{"formula": "Ba₂SrAu₂", "sg": "P4/mbm, tetragonal", "xc": "DFT-r2SCAN", "bare Drude plasma energy [eV]": 2.41, "minimum unscreened ħω_p over polarizations [eV]": 2.34, "lowest volume plasmon energy Ep [eV]": 3.17, "transparency window width above the plasmon energy [eV]": 0.00, "plasmonic figure of merit −ε′/ε″ at 633 nm": 0.90, "opaque-surface solar absorptance α_sol [%]": 37}